{"compound": "K3BiTe4", "space_group": "I-43m", "method": "r²SCAN", "volumetric mass density [g cm⁻³]": 4.422, "average nearest-neighbor distance ⟨dNN⟩ [Å]": 3.105, "cell length a [Å]": 8.565, "average of the 4 shortest interatomic distances from the Bi site [Å]": 2.857}
{"compound": "La4Hg3Zn", "space_group": "P4/mmm", "system": "external pressure of 8 GPa", "method": "HISS", "lowest optical phonon frequency at Γ (imaginary shown as negative) [1/cm]": 44.35}
{"compound": "SrAg4Sb2", "space_group": "R-3m", "system": "under uniaxial strain of +1% in the [11-20] direction", "method": "PET-OMat-S (machine-learned potential)", "remark": "without LO-TO splitting", "ω_max(Γ) [1/cm]": 132}
{"compound": "Li2MgHgF6", "space_group": "R3", "system": "under uniaxial strain of +2% in the [0001] direction", "method": "r²SCAN", "strain energy [meV atom⁻¹]": 0.875, "uniaxial tensile stress (negative in compression) [GPa]": 1.253}
{"compound": "In2GaAl2Sb5", "space_group": "R3m", "method": "GGA-PBEsol", "incompressibility [GPa]": 48}
{"compound": "NbZn", "space_group": "P4/mmm", "method": "OFR2", "electronic DOS in a window of about ±0.2 eV centered on the Fermi energy [states/eV per atom]": 0.456, "mean magnitude of the group velocity on the Fermi surface [10⁵ m/s]": 6.094}
{"compound": "Ti2Ge5C7", "space_group": "R3m", "method": "r²SCAN", "lowest optical phonon frequency at Γ (imaginary shown as negative) [1/cm]": 56.75, "orientationally averaged electronic relative permittivity εr,∞": 10.02, "polarization-averaged long-wavelength refractive index": 3.165}
{"compound": "CaZrGeO5", "space_group": "C2/c", "system": "-1.6% biaxial strain in the (001) plane", "method": "r²SCAN", "V/N [Å³/atom]": 13.1}
{"compound": "CdZnAl4O8", "space_group": "R3m", "method": "r²SCAN", "V/N [Å³/atom]": 10.1}
{"compound": "MgBe4CdTe6", "space_group": "P3", "method": "PET-OMat-S (machine-learned potential)", "shear sound speed (polycrystalline) [km/s]": 2.146, "Debye temperature from elastic constants [K]": 238.7}
{"compound": "TaW4Mo", "space_group": "Cmm2", "method": "HSE06", "calculated electronic band gap [eV]": 0.00}
{"compound": "BaAg2O2", "space_group": "I41/amd", "method": "GGA-PBEsol", "remark": "without LO-TO splitting", "ω_max(Γ) [1/cm]": 526}